First-principles data

compound & functional & result \\
\hline
rock-salt NbN(100) on tetragonal K$_2$MgH$_4$(001) & r2SCAN+rVV10 & shortest interatomic distance across the interface 2.01 Å; interface dipole potential step ΔV 2.31 eV \\
L12 ScRh$_3$(100) on cubic C(100) & r2SCAN+rVV10 & shortest interatomic distance across the interface 2.02 Å \\
Fd-3m PrMg2(110) on R-3c AlF3(11-20) & r2SCAN+rVV10 & shortest interatomic distance across the interface 1.98 Å; interface dipole potential step ΔV -2.02 eV \\
I4/mmm SrGa4(112) on F-43m CdTe(110) & r2SCAN+rVV10 & shortest interatomic distance across the interface 2.59 Å; interface dipole potential step ΔV -0.88 eV \\
cubic TiRu(110) on hexagonal SrAs(10-10) & r2SCAN+rVV10 & shortest interatomic distance across the interface 2.61 Å; interface dipole potential step ΔV 2.01 eV \\
full-Heusler Co$_2$FeGa(111) on trigonal La$_2$O$_2$Se(0001) & r2SCAN+rVV10 & shortest interatomic distance across the interface 2.09 Å; interface dipole potential step ΔV 1.68 eV \\
tetragonal MnGa(001) on SnSe(010) [Cmcm] & r2SCAN+rVV10 & shortest interatomic distance across the interface 2.43 Å \\
C2/m CuAl(11-2) on R-3m KSmS2(10-14) & r2SCAN+rVV10 & shortest interatomic distance across the interface 2.30 Å; interface dipole potential step ΔV 1.26 eV \\
Cu3Au-type HfIr$_3$(100) on orthorhombic In$_4$Se$_3$(100) & r2SCAN+rVV10 & shortest interatomic distance across the interface 2.40 Å; interface dipole potential step ΔV 0.15 eV \\
P6/mmm LaCu2(0001) on Pca21 HfO2(100) & r2SCAN+rVV10 & shortest interatomic distance across the interface 2.31 Å; interface dipole potential step ΔV -1.04 eV \\
hexagonal MoP(10-10) on orthorhombic SrSnO$_3$(001) & r2SCAN+rVV10 & shortest interatomic distance across the interface 1.59 Å; interface dipole potential step ΔV 1.21 eV \\
tetragonal MoO$_2$(100) on tetragonal BaO$_2$(110) & r2SCAN+rVV10 & shortest interatomic distance across the interface 2.85 Å; interface dipole potential step ΔV 2.91 eV \\
Mn5Si3-type Ti$_5$Si$_3$(10-10) on sillenite-type Bi$_{12}$GeO$_{20}$(110) & r2SCAN+rVV10 & shortest interatomic distance across the interface 1.86 Å; interface dipole potential step ΔV -0.10 eV \\
Pbcn W2C(010) on F-43m InP(110) & r2SCAN+rVV10 & shortest interatomic distance across the interface 1.92 Å; interface dipole potential step ΔV 0.01 eV \\
monoclinic Ni$_3$Sn$_4$(100) on wurtzite-stannite Cu$_2$HgSiSe$_4$(010) & r2SCAN+rVV10 & shortest interatomic distance across the interface 2.25 Å; interface dipole potential step ΔV -0.54 eV \\
Pmc21 InGaN2(010) [wurtzite (10-10)] on P41212 SiO2(001) & r2SCAN+rVV10 & shortest interatomic distance across the interface 1.73 Å; interface dipole potential step ΔV -2.87 eV \\
C2/m TaAs2(100) on Pnma GdAlO3(100) & r2SCAN+rVV10 & shortest interatomic distance across the interface 2.00 Å; interface dipole potential step ΔV 1.37 eV \\
trigonal Ti$_6$O(10-11) on tetragonal ZnGa$_2$S$_4$(100) & r2SCAN+rVV10 & shortest interatomic distance across the interface 2.29 Å; interface dipole potential step ΔV -1.57 eV \\
cubic YSb(100) on monoclinic SrGeO$_3$(10-1) & r2SCAN+rVV10 & shortest interatomic distance across the interface 2.00 Å; interface dipole potential step ΔV 0.41 eV \\
orthorhombic CuTe(001) on tetragonal PbTiO$_3$(100) & r2SCAN+rVV10 & shortest interatomic distance across the interface 3.22 Å; interface dipole potential step ΔV -0.54 eV \\
tetragonal NbPd$_3$(001) on orthorhombic Sr$_2$Nb$_2$O$_7$(010) & r2SCAN+rVV10 & shortest interatomic distance across the interface 1.96 Å; interface dipole potential step ΔV 1.24 eV \\
B2 LiTl(100) on rhombohedral CrGeTe$_3$(0001) & r2SCAN+rVV10 & shortest interatomic distance across the interface 2.54 Å; interface dipole potential step ΔV -2.15 eV \\
cubic CuBr(100) on orthorhombic SrBi$_2$Ta$_2$O$_9$(100) & r2SCAN+rVV10 & shortest interatomic distance across the interface 1.94 Å; interface dipole potential step ΔV 0.41 eV \\
L12 ScRh$_3$(111) on trigonal SiO$_2$(10-10) & r2SCAN+rVV10 & shortest interatomic distance across the interface 2.04 Å \\
cubic TaN(100) on cubic Sc$_4$C$_3$(100) & r2SCAN+rVV10 & shortest interatomic distance across the interface 2.02 Å \\
hexagonal AlB$_2$(0001) on rhombohedral Cs$_2$O(0001) & r2SCAN+rVV10 & shortest interatomic distance across the interface 3.33 Å; interface dipole potential step ΔV 3.88 eV \\
B1 NdSb(100) on cubic Si(111) & r2SCAN+rVV10 & shortest interatomic distance across the interface 2.71 Å \\
rhombohedral Bi(0001) on cubic LaAlO$_3$(110) & r2SCAN+rVV10 & shortest interatomic distance across the interface 3.02 Å; interface dipole potential step ΔV 0.04 eV \\
tetragonal TiAl(101) on scheelite-type CaZnF$_4$(112) & r2SCAN+rVV10 & shortest interatomic distance across the interface 1.97 Å; interface dipole potential step ΔV 0.49 eV \\
cubic LaH$_2$(111) on trigonal CaMg$_2$Sb$_2$(0001) & r2SCAN+rVV10 & shortest interatomic distance across the interface 2.02 Å; interface dipole potential step ΔV -0.27 eV \\
hexagonal Zr(10-11) on zircon-type HfSiO$_4$(100) & r2SCAN+rVV10 & shortest interatomic distance across the interface 2.29 Å; interface dipole potential step ΔV 0.07 eV \\
Im-3m Cr(110) on P21/c As2S3(010) & r2SCAN+rVV10 & shortest interatomic distance across the interface 2.24 Å; interface dipole potential step ΔV -1.19 eV \\